{"formula": "Na3AsSe3", "sg": "P213", "case": "I substituting for Se, 1 in 12", "xc": "DFT-LDA", "total magnetic moment per cell [Bohr magnetons]": 1, "largest single-site spin moment (m_max) [Bohr magnetons]": 0.237}
{"formula": "Al2AsP", "sg": "P3m1", "case": "neutral Al-on-P antisite (site 1 of 2), 32-atom cell", "xc": "GGA-PBEsol", "remark": "doubtful: the moment doesn't fit the electron count, so bands are partly filled on this k-mesh", "total magnetic moment per cell [Bohr magnetons]": 0.624, "largest single-site spin moment (m_max) [Bohr magnetons]": 0.262}